DFT results

Task: estimate the PET-OMat-S (machine-learned potential) result for the (100) face of V5GaAl2 in I4/mmm (thickness t = 5.5 Å).
Answer: specific surface energy 1.93 J m⁻²

Q: What does MACE-MPA-0 (machine-learned potential) give for the (11-20) face of Sc2InS in R3m (thickness t = 3.5 Å)?
A: The specific surface energy is 0.96 J m⁻².

Task: estimate the r2SCAN+rVV10 result for the (010) face of GaAlBAs3 in Cm (thickness t = 3.8 Å).
Answer: specific surface energy 0.73 J m⁻²

Q: What does DFT (PBEsol) give for the (100) face of AuAg2In in I4/mmm (thickness t = 4.1 Å)?
A: The specific surface energy is 0.96 J m⁻².

Q: What does DFT (PBEsol) give for the (110) surface of Hf3Co2Cu in P4/mmm (4.4 Å film)?
A: The specific surface energy is 1.78 J m⁻².

Q: What does hybrid DFT (HSE06) give for the (11-20) surface of RuTlF6 in R-3m (11.6 Å film)?
A: The specific surface energy is 0.06 J m⁻².

Q: What does r2SCAN+SOC give for the (110) face of Sc2SbTe in P4/mmm (thickness t = 11.6 Å) (remark: doubtful: it includes the strain energy of another functional's geometry)?
A: The specific surface energy is 0.45 J m⁻².

Q: What does BEEF-vdW give for the (110) surface of VIrCuGa in F-43m (18.9 Å film) (remark: doubtful: it includes the strain energy of another functional's geometry)?
A: The specific surface energy is 1.74 J m⁻².

Task: estimate the r2SCAN+SOC result for the (100) face of V8Mo in I4/mmm (thickness t = 13.4 Å) (remark: doubtful: it includes the strain energy of another functional's geometry).
Answer: specific surface energy 2.71 J m⁻²

Task: estimate the PET-MAD-S 1.6 (machine-learned potential) result for the (100) face of Au3Ag2In in Pmmn (thickness t = 7.2 Å).
Answer: specific surface energy 0.75 J m⁻²

Task: estimate the rVV10 result for the (100) face of tetragonal Rh2CoSb (thickness t = 7.9 Å) (remark: doubtful: it includes the strain energy of another functional's geometry).
Answer: specific surface energy 1.77 J m⁻²

Task: estimate the r2SCAN+D4 result for the (010) face of Hg2Zn2STe3 in Cm (thickness t = 8.7 Å).
Answer: specific surface energy 0.26 J m⁻²